According to MACE-MPA-0 (machine-learned potential), a neutral tin monovacancy in GeSnSSe (R3m, #160) (28-atom supercell, referenced to the pure elements) has a formation energy of 0.29 eV.

At the PBEsol level, a (101)-oriented Zr2Si surface (I4/mcm, #140) (4.1 Å slab) shows a mean distance to the nearest neighbour of 2.683 Å, a distance between the film's outermost nuclei of 2.579 Å and a shortest distance between two atoms of 2.571 Å.